Calculated properties

compound & space group & theory & maximum first-shell bond length around selenium [Å] \\
\hline
selenium disulfide & C2, No. 5 & r2SCAN+D3(BJ) & 2.234 \\